TiGeSi2O8 [Immm] | AM05 | computed smallest direct gap: 1.635 eV
In₆Ga₂Te₃Se₅ [Pm, #6], +2% biaxial strain in the (001) plane | r²SCAN+D3(BJ) | longest distance from Ga to its first shell of neighbours: 2.680 Å | strain normal to the (001) plane: -1.530 %
Ti3CoPd2Ge3 [Amm2], +0.5% uniaxial strain along [100] | MACE-MPA-0 (machine-learned potential) | volume: 15.1 Å³ per atom
Ba2BiTaO6 [R-3], +2.4% biaxial strain in the (10-10) plane, other dimensions held | DFT (PBEsol) (remark: doubtful: the cells may differ in a second way, such as a distortion that only some of them made, so their differences needn't come from the stated change) | mean distance to the nearest neighbour: 2.199 Å
BaPbZr₂O₆ [Pmm2, #25], -3% biaxial strain in the (001) plane | DFT (LDA) | computed smallest direct gap: 3.770 eV
BaCoFeF₇ [C2, #5] | PBE+U | formation energy: -3.06 eV per atom
SnBiSbTe₄ [R3m, #160] | r²SCAN+rVV10 (remark: doubtful: it includes the strain energy of another functional's geometry) | formation energy: -0.21 eV per atom
ZrSe2, sheet | DFT (r2SCAN) | ionization potential: 6.01 eV
InGaAlAs₃ [Cm, #8] | HSE06@PBE | computed smallest direct gap: 1.286 eV
LiZnAuSn [F4̄3m, #216], at 4.5 GPa | r²SCAN+SOC | density of states within about 0.2 eV of the Fermi level: 0.203 states/eV per atom | mean Fermi velocity: 10.59 10⁵ m/s
InBAlAs₃ [Cm, #8] | HSE06@PBE | computed band gap: 1.02 eV
ordered Ta₁.₆Nb₀.₄Si [C2/m, #12] | DFT (PBEsol) | volume: 17.2 Å³ per atom
B₄P₂AsSb [Pmm2, #25], -1% uniaxial strain along [001] | DFT (PBEsol) | volume: 13.4 Å³ per atom
ordered NbAs₀.₂₅P₀.₇₅ [Cm, #8], +1% biaxial strain in the (001) plane | DFT (PBE) | computed band gap: 0.00 eV
alpha-Nb₂C [Pnma, #62], -1.6% uniaxial strain along [010] | vdW-DF-cx | density of states within about 0.4 eV of the Fermi level: 0.425 states/eV per atom | energy relative to the unstrained cell: 4.019 meV/atom | uniaxial stress, positive in tension: -6.233 GPa
chalcostibite CuSbS₂ | DFT (PBE) | longest distance from S to its first shell of neighbours: 2.616 Å